Formula & Space group & System & Functional & Remark & Result \\
\hline
PdNi$_3$ & Pmmn, No. 59 & - & SevenNet-l3i5 (machine-learned potential) & without LO-TO splitting & highest zone-center phonon 262 cm⁻¹ \\
La$_3$Si$_2$ & P4/mbm, No. 127 & (001) in-plane biaxial strain of -2.4%, no out-of-plane cell relaxation & r2SCAN meta-GGA & - & mean distance to the nearest neighbour 2.862 Å; shortest distance from Si to its first shell of neighbours 2.386 Å; longest distance from Si to its first shell of neighbours 2.386 Å \\
Ga$_4$InPAs$_4$ & Cm, No. 8 & - & DFT (PBEsol) & doubtful: it includes the strain energy of another functional's geometry & formation energy -0.28 eV per atom \\
AlNiCoTi & Pmmm, No. 47 & - & DFT (PBE) & - & density of states within about 0.2 eV of the Fermi level 0.840 states/eV per atom; mean Fermi velocity 3.125 10⁵ m/s \\
TaTiTe$_4$ & P-3m1, No. 164 & - & r²SCAN+rVV10 & - & volume 27.5 Å³ per atom \\
SnMo$_2$TiSe$_8$ & C2/m, No. 12 & ε_[001] = -2%, uniaxial & DFT (PBE) & - & density of states within about 0.4 eV of the Fermi level 0.500 states/eV per atom \\
GaInSc$_2$O$_6$ & R3, No. 146 & ε_[1-100] = +3%, uniaxial & r²SCAN+D3(BJ) & - & energy relative to the unstrained cell 6.732 meV/atom; uniaxial stress, positive in tension 6.313 GPa \\
GeVCO5 & P31 & - & PBE+U & - & volume 10.5 Å³ per atom \\